Calculated properties

S diffusion along the coincidence interface of Ir(111) with N-terminated wurtzite AlN(000-1), 4:3 coincidence cell, rotation angle 30°, AlN strained by 1% and 1%
functional: DFT-PBEsol
remark: the same calculation in r2SCAN missed its lab check; an idealized interface
sulfur interstitial or interstitialcy migration barrier in the [-101] direction: 1.78 eV
sulfur interstitial or interstitialcy migration barrier in the [1-21] direction: 1.78 eV